{"compound": "β-Si3N4(0001) with 6.0 NH2 and 6.0 NH per nm²", "system": "one impact of a neutral 50 eV Ar atom, incident along the normal, aimed at a point 0.1 Å from the highest Si atom, on a line that passes 0.52 Å from H 0.9 Å above the top and 0.98 Å from N at the top, slab at 0 K", "method": "r2SCAN molecular dynamics", "remark": "one trajectory, not a mean", "greatest recoil energy of any of the slab's H atoms [eV]": 5.52}
{"compound": "fluorinated m-HfO2(001) with 7.6 bridging F/nm²", "system": "reacted MoF6 (split into F5Mo (on Hf and O) and F (on Hf)), surface coverage 0.95 nm⁻²", "method": "r2SCAN on r2SCAN+rVV10 geometries", "remark": "one of several forms of this termination; the surface is metastable, as it has a lower form; other products may be lower", "shift of the vacuum level by the adsorbate (relative to the adsorbate-free surface) [eV]": 0.37}
{"compound": "4H-silicon carbide", "system": "complex formed by vanadium substituting for Si and the F interstitial, 4H polytype, charge +1, spin 1/2, on the quasi-cubic site of Si, about C1 symmetry, nucleus: C with 3 Si at 1.85 to 1.87 Å and 1 V at 1.96 Å, 1.96 Å from the atom with the most spin", "method": "HSE06", "principal ¹³C hyperfine value (smallest in size) [MHz]": -9.85, "principal ¹³C hyperfine value (middle in size) [MHz]": -15.4, "principal ¹³C hyperfine value (largest in size) [MHz]": -17.6, "core-polarization part of the isotropic ¹³C hyperfine coupling [MHz]": 2.45}
{"compound": "homogeneous gas reaction in which SiF4 and BCl3 swap ligands to yield SiClF3 and BCl2F", "method": "PBE0-D3(BJ)//ωB97X-D3(BJ)", "remark": "not checked against measurements", "reaction enthalpy at 298 K [kJ/mol]": -6.3}
{"compound": "amorphous In-Ga-Zn-O (In:Ga:Zn = 2:1:1)", "system": "O vacancy holding one H (charge -1; with two electrons trapped on metals)", "method": "r2SCAN", "remark": "not checked against measurements; a learned potential made the glass; without the cell's charged background, about 0.2 eV higher per unit of positive charge; with the core hole its sign may differ; most sites may ionize in a larger cell; some sites aren't minima in HSE06; some sites include a lasting rearrangement of the glass; most sites are probably less stable than at charge +1", "initial-state O 1s binding-energy shift (averaged over the O within 4 Å of the defect, relative to the same atoms without it, mean over 34 sites) [eV]": -0.06, "initial-state O 1s binding-energy shift (averaged over the O within 4 Å of the defect, relative to the same atoms without it, lowest of 34 sites) [eV]": -0.24, "initial-state O 1s binding-energy shift (averaged over the O within 4 Å of the defect, relative to the same atoms without it, highest of 34 sites) [eV]": 0.17}
{"compound": "zinc telluride (ZnTe)", "space_group": "F-43m", "system": "vacancy on the Te sublattice (V_Te), global-minimum configuration found for each charge state", "method": "HSE06", "remark": "not checked against measurements", "transition level above the valence band top at a hydrostatic volume change of -1.5% (+2/0) [eV]": 1.067, "transition level above the valence band top at a hydrostatic volume change of +1.5% (+2/0) [eV]": 1.265, "transition level above the valence band top at -2% biaxial strain in the (001) plane in the most favourable orientation (+2/0) [eV]": 0.942, "transition level above the valence band top at +2% biaxial strain in the (001) plane in the most favourable orientation (+2/0) [eV]": 1.173, "transition level above the valence band top at -1% strain under uniaxial stress along [110] in the most favourable orientation (+2/0) [eV]": 1.063, "transition level above the valence band top at +1% strain under uniaxial stress along [110] in the most favourable orientation (+2/0) [eV]": 1.166}
{"compound": "the reaction SiH3CH3* → SiH2CH3* + H* on Si-terminated TaSi2(10-12) precovered with 7.9 CH3 per nm²", "system": "1.53 nm² cell", "method": "r2SCAN+rVV10//rev-vdW-DF2", "remark": "the same calculation in rev-vdW-DF2 missed its lab check on clean surfaces' barriers; the surface itself rearranges; the layer rearranges into a higher form than its reference, and a lower one may exist; an adsorbed state may be short-lived; the layer has a lower arrangement that the search missed; counts from the reactant's rearranged layer; the top may be too high, as its layer is in a higher form than the reactant's; only an estimate, as no saddle converged", "reverse activation barrier from the separately adsorbed products [eV]": 0.77}
{"compound": "Mo(CH2CHCHCH2)(CH2CHCCH2)* → Mo(CH2CHCHCH2)* + CH2CHCCH2* on Mo(110) precovered with 8.0 O atoms/nm²", "system": "simulation cell of 1.12 nm² in the surface plane", "method": "rev-vdW-DF2", "remark": "this method missed its lab check on clean surfaces' barriers; the layer rearranges into a higher form than its reference, and a lower one may exist; the clean surface was searched harder than the layer; DFT didn't follow the whole path; it binds differently on the clean surface", "energy of the transition state less that on the clean surface, both relative to the gas [eV]": 2.66}
{"compound": "amorphous In-Zn oxide (In:Zn = 1:3)", "system": "O atom (neighbours Zn at 1.93 Å (which has 4 O), Zn at 1.97 Å (4 O), In at 2.15 Å (5 O), In at 2.24 Å (6 O)), defect-free, quenched sample 6", "method": "LAK ΔSCF on r2SCAN geometries", "remark": "not checked against measurements; a learned potential made the glass", "core-level O 1s binding-energy shift (relative to its element's mean in the defect-free film) [eV]": 0.61}
{"compound": "alpha-aluminum oxide", "system": "Ni interstitial (Ni_i), charge +2, spin 1, about S6 symmetry, nucleus: Al with 6 O at 1.82 to 1.98 Å and 1 Ni at 2.24 Å, 2.24 Å from the atom with the most spin, mean of 2 alike", "method": "DD-PBE0 on HSE06 geometries", "remark": "the isotropic part lacks core polarization", "isotropic ²⁷Al hyperfine coupling a [MHz]": -5.28, "axial ²⁷Al hyperfine coupling b (A∥ = a + 2b) [MHz]": 1.15}
{"compound": "Nb", "space_group": "Im-3m", "system": "in shear on (112) along [11-1], other stresses relaxed", "method": "r2SCAN", "remark": "the structure may change to another form before the highest stress", "volume change (at 4.4% shear strain) [%]": 0.0, "volume change (at 5.2% shear strain) [%]": 0.1, "volume change (at 6.1% shear strain) [%]": 0.1, "volume change (at 7% shear strain) [%]": 0.1, "volume change (at 7.9% shear strain) [%]": 0.1, "volume change (at 8.3% shear strain) [%]": 0.1}
{"compound": "cubic BAs", "space_group": "F-43m", "system": "Ti on B's site, in its lowest form at each charge", "method": "HSE06", "remark": "not checked against measurements", "lowest principal value of the elastic dipole (positive if it expands the crystal) (charge +1, Fermi level at the valence band top) [eV]": -1.5, "middle principal value of the elastic dipole (positive if it expands the crystal) (charge +1, Fermi level at the valence band top) [eV]": 20.1, "highest principal value of the elastic dipole (positive if it expands the crystal) (charge +1, Fermi level at the valence band top) [eV]": 20.1}
{"compound": "amorphous In-Ga-Zn-O (In:Ga:Zn = 2:1:3)", "system": "O atom (bonded to 4 Zn; 3.35 Å from the defect) at interstitial H (charge +1; as a hydroxyl; nearest metals Ga at 2.4 Å, In at 2.5 Å, Zn at 2.6 Å, Zn at 2.7 Å and In at 3.2 Å)", "method": "r2SCAN", "remark": "such values missed their lab check; a learned potential made the glass; includes a lasting rearrangement of the glass", "quadrupole coupling C_Q of ¹⁷O [MHz]": 1.54, "field-gradient asymmetry η": 0.55}
{"compound": "reaction Rh(hfac)(CO)2* → Rh(CO)2* + hfac* on Rh(211) precovered with 5.6 NH per nm²", "system": "1.78 nm² cell, hfac: hexafluoroacetylacetonate", "method": "harmonic transition-state theory on r2SCAN+rVV10//rev-vdW-DF2", "remark": "the same calculation in rev-vdW-DF2 missed its lab check on clean surfaces' barriers; a lower path may have been missed; the slab's lower magnetic state isn't used; may be too fast, as any rise to the separated fragments isn't counted; DFT didn't follow the whole path", "log10 of the forward rate constant in s⁻¹ (200 °C)": 2.2, "log10 of the forward rate constant in s⁻¹ (300 °C)": 4.3, "log10 of the forward rate constant in s⁻¹ (400 °C)": 5.7, "log10 of the reaction probability per collision from the gas (300 °C, if the layer doesn't block it)": 0.0}
{"compound": "amorphous Ga-Zn oxide (Ga:Zn = 1:2)", "system": "O atom (bonded to 2 Ga and 2 Zn at 1.91 to 2.24 Å), defect-free, quenched sample 7", "method": "r2SCAN with semicore states", "remark": "such values missed their lab check; a learned potential made the glass; the sign means little, as η is near 1", "quadrupole coupling C_Q of ¹⁷O [MHz]": -3.73}
{"compound": "a parallel bilayer of CdI2-type ZnBr2 on ZrSe2 midway between AbC AbC and AbC BcA stacking", "system": "sites lettered from the bottom, anions in capitals, strained to a common lattice", "method": "HSE06-D3(BJ) on r2SCAN+rVV10 geometries", "remark": "not checked against measurements", "electrostatic potential step (vacuum above minus below) [mV]": 69.4}
{"compound": "ordered Hf0.5Zr0.5O2", "space_group": "Pc", "system": "C–La defect pair (C_O–La_Zr), polar orthorhombic polymorph, (001) planes occupied alternately by hafnium and zirconium, defect of net charge -1 at the oxygen position 2.13 to 2.25 Å from 2 Hf and 2.13 to 2.26 Å from 2 Zr", "method": "r2SCAN", "Bader charge of Hf (one atom 2.8 Å from the defect's centre) [e]": 2.56, "Bader charge of O (one atom 3.0 Å from the defect's centre) [e]": -1.35, "Bader charge of O (one atom 3.1 Å from the defect's centre) [e]": -1.31, "Bader charge of O (mean over 2 atoms 3.2 Å from the defect's centre) [e]": -1.31, "Bader charge of O (one atom 3.3 Å from the defect's centre) [e]": -1.34, "Bader charge of O (one atom 3.7 Å from the defect's centre) [e]": -1.31}
{"compound": "inverse spinel zinc orthostannate", "space_group": "P4122", "system": "Co substituting for Sn (Co_Sn)", "method": "r2SCAN", "Bader charge of the Co atom (defect charge +1) [e]": 1.72, "Bader charge of the Co atom (defect charge 0) [e]": 1.67, "Bader charge of the Co atom (defect charge -1) [e]": 1.49}
{"compound": "elementary step Si2Cl6* → SiCl2SiCl3* + Cl* on NiSi(111) (Ni/Si termination) precovered with 1.9 cyclopentadienyl (Cp) per nm²", "system": "simulation cell of 1.54 nm² in the surface plane", "method": "harmonic transition-state theory on r2SCAN+rVV10//rev-vdW-DF2", "remark": "the same calculation in rev-vdW-DF2 missed its lab check on clean surfaces' barriers; may be too fast, as any rise to the separated fragments isn't counted", "log10 of the forward rate constant in s⁻¹ (200 °C)": 6.2, "log10 of the forward rate constant in s⁻¹ (300 °C)": 7.2, "log10 of the forward rate constant in s⁻¹ (400 °C)": 8.0, "log10 of the reaction probability per collision from the gas (300 °C, if the layer doesn't block it)": -4.1}
{"compound": "MoCl5 adsorbed on Si-terminated tetragonal MoSi2(112) precovered with 4.8 Cl per nm²", "system": "1.24 nm² cell", "method": "rev-vdW-DF2", "remark": "this method missed its lab check on clean surfaces; the surface itself rearranges; the layer rearranges into a higher form than its reference, and a lower one may exist; it may split as it lands; an adsorbed state may be short-lived", "change in adsorption energy from the clean surface (positive if weaker) [eV]": 2.18}
{"compound": "the reaction NiCp(NO)* → Ni(cyclo[CCHCHCHCH])(NO)* + H* on Al/Ni-terminated NiAl(110) precovered with 10.7 H per nm²", "system": "0.94 nm² cell", "method": "rev-vdW-DF2", "remark": "this method missed its lab check on clean surfaces' barriers; the layer rearranges into a higher form than its reference, and a lower one may exist; the barrier may be too high, as the path starts above the reactants' lowest state", "activation barrier from the adsorbed reactant [eV]": 2.18}
{"compound": "monoclinic-phase (P21/c) ZrO2 (001) capacitor with shorted O-terminated RuO2(100) top and bottom electrodes", "system": "8 cation planes thick, clamped to the polar phase's lattice, twofold axis a along the polar phase's long axis, rutile RuO2 strained to fit the film, abrupt single-domain model", "method": "LDA on r2SCAN+rVV10 geometries", "remark": "the same calculation in HSE06 missed its lab check; an electrode reconstructed", "electron barrier (mean of both interfaces) [eV]": 2.11, "hole barrier (mean of both interfaces) [eV]": 1.49}
{"compound": "gas-phase dissociation Co(CO)(NO)(NMe3) → Co(CO)(NMe3) + NO", "method": "B2GP-PLYP-D3(BJ)//ωB97X-D3(BJ)", "remark": "not checked against measurements; spin-contaminated; an electronic state is unsure", "bond dissociation energy at 0 K [eV]": 1.52}
{"compound": "TiAl", "space_group": "P4/mmm", "system": "L10 structure, in biaxial tension in (001), equal strains in the plane, free along its normal", "method": "r2SCAN", "remark": "run without spin, though a magnetic state lies lower at the highest stress; past the first instability in r2SCAN", "volume change (at 8% biaxial strain) [%]": 5.4, "volume change (at 9% biaxial strain) [%]": 5.3, "volume change (at 10% biaxial strain) [%]": 4.2}
{"compound": "α-Ga2O3 (R-3c) with F/(F+O) = 2.08% (1.3×10²¹ cm⁻³)", "system": "neutral dopants in a periodic supercell, undoped r2SCAN lattice parameters, without SOC", "method": "LAK on r2SCAN geometries", "remark": "not checked against measurements", "number of free electrons per dopant": 1}
{"compound": "Zn2SnO4 (P4122) with Ce on 6.25% of the Zn sites (1.5×10²¹ cm⁻³)", "system": "periodic array of neutral dopants, site beside 4 O, at the undoped r2SCAN lattice, site symmetry 2, no spin-orbit coupling", "method": "HSE06 on r2SCAN geometries", "remark": "this method missed its lab check", "optical effective mass along c (undoped host with as many electrons in rigid bands) [m_e]": 0.449, "optical effective mass perpendicular to c (undoped host with as many electrons in rigid bands) [m_e]": 0.457}
{"compound": "amorphous In-Zn oxide (In:Zn = 1:5)", "system": "In atom (with a share of the trapped electrons; neighbours O at 2.15, 2.20, 2.22 and 2.28 Å; nearest metal Zn at 2.74 Å; 2.74 Å from the defect) at an O vacancy holding one H (charge -1; as H on metal; the missing O was bonded to 1 In and 3 Zn; nearest metals Zn at 1.8 Å, Zn at 2.0 Å, Zn at 2.2 Å, In at 2.7 Å and Zn at 3.0 Å)", "method": "HSE06 on r2SCAN geometries", "remark": "such values missed their lab check, which had only other elements; a learned potential made the glass; it may ionize in a larger cell; metals trap two of the electrons, and in HSE06 such forms are almost never as stable as charge +1; includes a lasting rearrangement of the glass", "quadrupole coupling C_Q of ¹¹⁵In [MHz]": 137, "field-gradient asymmetry η": 0.74}
{"compound": "alpha-AlF3 (01-12) slab with one surplus AlF3 formula unit on the surface", "system": "ligand transfer F* + Hhfac → hfac* + HF, which hands hfac to the added Al atom (originally bonded to 5 F), lateral cell area of 1.92 nm²", "method": "HSE06-D3(BJ)//r2SCAN+rVV10", "remark": "not checked against measurements", "adsorption energy before reaction (negative if bound) [eV]": -1.59, "reaction energy (from the separated reactants to the adsorbed products, before desorption) [eV]": 0.51, "reaction energy (from the separated reactants to the separated products, in the surface's lowest form found) [eV]": -0.37}
{"compound": "α-cristobalite SiO2(101) with 4.9 single silanols per nm²", "system": "reaction O-Ti(C5H5)(NMe2)2* + O3 → O-Ti(NMe2)2(C5H5O3)* (oxidant's insertion; following O-H* + TiCp(NMe2)3 → O-Ti(C5H5)(NMe2)2* + HNMe2; the grafted Ti is bonded to one O of the surface), 1.63 nm² cell", "method": "transition-state theory on rev-vdW-DF2//r2SCAN+rVV10", "remark": "not checked against measurements; a higher saddle may lie on the way; an electron probably moves on adsorption; one determinant describes ozone poorly; the surface has already gained unpaired spins", "log10 of the rate constant of crossing the barrier in s⁻¹ (from the adsorbed state, 100 °C)": 3.0, "log10 of the rate constant of crossing the barrier in s⁻¹ (from the adsorbed state, 200 °C)": 4.9, "log10 of the rate constant of crossing the barrier in s⁻¹ (from the adsorbed state, 300 °C)": 6.2, "log10 of the rate constant of crossing the barrier in s⁻¹ (from the adsorbed state, 400 °C)": 7.0}
{"compound": "amorphous Ga2O3", "system": "O atom (bonded to 3 Ga; 3.60 Å from the defect) at an O vacancy holding one H (charge -1; as H on metal; the missing O was bonded to 3 Ga; nearest metals Ga at 2.0 Å, Ga at 2.0 Å, Ga at 2.6 Å, Ga at 2.7 Å and Ga at 3.0 Å)", "method": "HSE06 on r2SCAN geometries", "remark": "such values missed their lab check; a learned potential made the glass; metals trap two of the electrons", "quadrupole coupling C_Q of ¹⁷O [MHz]": 4.68}
{"compound": "Si0.5Ge0.5(100)(2×1) with two H per dimer (one on each atom)", "system": "etch step (*Si)GeH3 + H(g) → *Si• + GeH4(g) (H• breaking the last Ge-Si back bond, from the Ge side; once the site has reacted with 2 H2), initial bond lengths at the reacting Ge: Ge–H 1.53, 1.53 and 1.54, Ge–Si 2.40 Å, cleaved bond 2.40 Å, 1.22 nm² supercell", "method": "r2SCAN+rVV10", "remark": "this method missed its lab check on barriers; no saddle was found; one random arrangement of the alloy; semilocal DFT tends to lower or remove radicals' barriers", "activation barrier (from the start of the path) [eV]": 0.00, "overall barrier (largest rise from any state to a later one, desorption included) [eV]": 0.25}
{"compound": "Si-terminated bare CoSi2(111) surface (outermost trilayer Si-Co-Si)", "system": "surface Co atom (bonded to 7 Si, and to Br of the adsorbate; 0.5 Å below the adsorbate-free surface's top heavy atom; one of 2 alike) beside reacted SiBr4 (split into Br2Si (on Co and Si) and 2 × Br (on Co and Si)), surface coverage 0.91 nm⁻²", "method": "r2SCAN ΔSCF on r2SCAN+rVV10 geometries", "remark": "its lab check passed, but had no case like this; other products may be lower", "core-level Co 2p3/2 binding-energy shift (relative to the substrate's own line) [eV]": -0.25, "initial-state part of the Co 2p3/2 shift (relative to the substrate's own line) [eV]": -0.12, "final-state (screening) part of the Co 2p3/2 shift (relative to the substrate's own line) [eV]": -0.13}